Simulation summary

Pca2_1 HfO2 (100) slab in vacuum (6 cation layers), polar axis [001], F-substituted surfaces, 1 O per 25 Å² on each face exchanged for 2 F apiece by r2SCAN+rVV10 (remark: not checked against measurements) -> layer-averaged bond length for cation layer 1 (layer 1 outermost, both faces averaged) 2.079 Å, layer-averaged bond length for cation layer 2 (layer 1 outermost, both faces averaged) 2.126 Å, layer-averaged bond length for cation layer 3 (layer 1 outermost, both faces averaged) 2.129 Å
free-standing (110) slab of tetragonal (P42/nmc) Hf0.5Zr0.5O2 with 6 cation layers, Miller indices referred to a 3.6 × 3.6 × 5.2 Å cell, alternating Hf and Zr planes, 1 NH3 adsorbed per 26 Å² cell on each surface by r2SCAN+rVV10 (remark: not checked against measurements; it may have no barrier to the lower form; only metastable) -> layer-averaged bond length for cation layer 1 (layer 1 outermost, both faces averaged) 2.129 Å, layer-averaged bond length for cation layer 2 (layer 1 outermost, both faces averaged) 2.162 Å, layer-averaged bond length for cation layer 3 (layer 1 outermost, both faces averaged) 2.135 Å
slab model of the cubic ZrO2 (111) surface (Fm-3m, free-standing, 5 cation layers), in-plane lattice relaxed, with areas as cut, bare, held to its symmetry by r2SCAN+rVV10 (remark: not checked against measurements; keeps its phase only while its symmetry is held) -> layer-averaged bond length for cation layer 1 (layer 1 outermost, both faces averaged) 2.182 Å, layer-averaged bond length for cation layer 2 (layer 1 outermost, both faces averaged) 2.182 Å, layer-averaged bond length for cation layer 3 (layer 1 outermost, both faces averaged) 2.186 Å